According to rev-vdW-DF2, SbSe$_{2}$ in P$\bar{3}$m1 has a heat of formation of -0.2 eV/atom. At the AM05 level, PbGeAs2O8 in C2/m (remark: doubtful: it includes the strain energy of another functional's geometry) shows a heat of formation of -1.3 eV/atom. At the r²SCAN level, Zn$_{4}$AuPt$_{3}$ in P4/mmm shows a heat of formation of -0.5 eV/atom. At the GGA-PBEsol level, SnPt$_{2}$Cr in Fm$\bar{3}$m (remark: not the ground state) shows a heat of formation of -0.2 eV/atom. At the r²SCAN level, InZnY in P$\bar{6}$m2 shows a heat of formation of -0.5 eV/atom. At the HSE level, W$_{5}$Ti$_{4}$ in I4/mmm shows a heat of formation of 0.0 eV/atom. At the RPA@r²SCAN level, PbSr$_{2}$H$_{8}$ in C2/m shows a heat of formation of 0.0 eV/atom. At the r²SCAN+SOC level, ZnMg$_{3}$Cu$_{4}$Pd in Fmm2 (remark: doubtful: it includes the strain energy of another functional's geometry) shows a heat of formation of -0.2 eV/atom. According to MACE-MPA-0 (machine-learned potential), Nb3In in P63/mmc has a heat of formation of 0.1 eV/atom. According to PET-OMat-S (machine-learned potential), Sb7AlN4P4 in P3m1 has a heat of formation of 0.3 eV/atom. According to GGA-PBEsol, cesium hexafluorostannate (Cs$_{2}$SnF$_{6}$) in Fm$\bar{3}$m has a heat of formation of -2.8 eV/atom. At the r²SCAN+D3(BJ) level, W$_{4}$Se$_{5}$O$_{3}$ in Cm shows a heat of formation of -1.0 eV/atom.